Calculations on the (110) surface of TaNbWMo [P4mm] (6.8 Å film) with vdW-DF-C09 yield a work function of 4.5 eV.

With r2SCAN+SOC, we obtain for SrLa2Cu6 (10-10) [P6/mmm, No. 191] (12.8 Å film) a work function of 3.2 eV.

With DFT-LDA, we obtain for the (100) surface of Pd2PtSn2 [Cmc21] (4.3 Å film) a work function of 4.7 eV.

With MS1, we obtain for LaFeCN (100) [P4/nmm, No. 129] (5.4 Å film) a work function of 2.7 eV.

With HSE06 hybrid DFT, we obtain for MoCr (110) [Pm-3m, No. 221] (8.4 Å film) a work function of 4.8 eV.

With DFT (PBEsol), we obtain for Ta3TiC3Si (010) [Cm, No. 8] (4.6 Å film) a work function of 3.9 eV.

Calculations on Pt5Zn4Ga (101) [P4/mmm, No. 123] (8.4 Å film) with rev-vdW-DF2 (remark: doubtful: the cells may differ in a second way, such as a distortion that only some of them made, so their differences needn't come from the stated change) yield a work function of 5.1 eV.

With r2SCAN meta-GGA, we obtain for a thin film exposing the (010) face of MgPdF4 (about 13 Å thick ({110} on the underlying tetragonal axes)) a work function of 6.4 eV.

With r2SCAN meta-GGA, we obtain for Sc2NiAl (110) [P4/mmm, No. 123] (9.1 Å film) a work function of 3.8 eV.

Calculations on the (110) surface of RbNa2Bi [Fm-3m] (16.9 Å film) with DFT (PBEsol) yield a work function of 2.8 eV.

Calculations on Pt3Sb2 (110) [Ibam, No. 72] (22.3 Å film) with DFT (PBEsol) yield a work function of 4.6 eV.

With DFT-LDA, we obtain for the (11-20) face of pilsenite (Bi4Te3) (11.2 Å film) a work function of 4.6 eV.